Computed values

- antiperovskite GaFe$_3$C: PBE density of states within about 0.2 eV of the Fermi level 0.826 states/eV per atom, spin polarisation near the Fermi level -53.53 %, shear modulus (Hill average) 95.48 GPa, Young's modulus (Hill average) 250.2 GPa, elastic constant C11 429.4 GPa, elastic constant C12 114.7 GPa
- tetragonal ordered ZnSe$_{0.5}$S$_{0.5}$ (P-4m2): PBEsol volume 20.7 Å³ per atom